Computed values

Calculations on trigonal Ag1 Bi2 Hg1 Sr2 [P3m1] (m/n superlattice, m = 2, n = 2) with r²SCAN yield a mean density of states in a window of roughly ±0.4 eV centred on E<sub>F</sub> of 0.221 states/eV per atom, a shear modulus (VRH average) of 17.89 GPa, a Young's modulus (Voigt–Reuss–Hill average) of 46.29 GPa, a ν<sub>H</sub> of 0.294, an isotropic aggregate V<sub>P</sub> of 2.792 km/s and a S-wave velocity of the polycrystalline material of 1.508 km/s.